## the aqueous cleavage of the Si-Si bond of SiHF2-SiH3 (a cluster model of silicon) by OH⁻, 3 further explicit waters, etchant at 1 mol/L, associative path
r2SCAN-D4/SMD//B3LYP-D4 results
remark: this method missed its lab check
G_rel of the reactant complex (RC) at 25 °C, with the infinitely separated reactants set to zero: 31.1 kJ mol⁻¹
relative Gibbs energy of intermediate 1 (adduct, 25 °C, separated reactants = 0): -55.6 kJ mol⁻¹
ΔG‡ of TS2 (Si–Si scission, 25 °C) measured from the separated reactants: -13.1 kJ mol⁻¹
G(INT2) − G(separated reactants) at 25 °C (bond broken, new group on the center): -21.7 kJ mol⁻¹
G_rel of the 3rd TS (2 H transfers, T = 25 °C, separated reactants as reference): -26.5 kJ mol⁻¹
ΔG of the product complex vs. separated reactants (25 °C): -169.3 kJ mol⁻¹